Computed values

zinc-blende carborundum, Sr_C center, charge state +4; HSE06 (partly with r2SCAN force constants) + T-matrix (remark: not checked against measurements; the defect's scattering is probably a little low; a weak resonance can come from the cell's size; from a small supercell, whose images affect the defect strongly; rough, as an atom is too loosely held to be harmonic); phonon frequency at the scattering resonance 1.3 THz